Simulation summary

hexagonal SrYbSi4N7 (No. 186) by r2SCAN → depth of the opposite-spin VBM below the overall VBM 0.03 eV, spin splitting between the conduction band edges 3.07 eV